DFT results

DFT (r2SCAN) run on K6B2AsP3 (P1) finished: hole mass (harmonic mean over directions) = 1.165 m_e, highest zone-centre vibration of the computed cell = 1128 cm⁻¹, energy of mixing from K3BP2 and K3BAs2 in the C2/c structure = 0.251 meV/atom
DFT-PBEsol run on BaAu2O2 (I4_1/amd, #141) finished: hole mass (harmonic mean over directions) = 0.358 m_e, shear modulus (Hill average) = 9.87 GPa, Young's modulus (Hill average) = 28.27 GPa, elastic constant C11 = 89.91 GPa, elastic constant C12 = 35.26 GPa
SCAN+rVV10 run on CsSnCl3 (I4/mcm, #140) finished: hole mass (harmonic mean over directions) = 0.129 m_e
HLE16 run on InGa5Al2P8 (R3m) finished: hole mass (harmonic mean over directions) = 0.467 m_e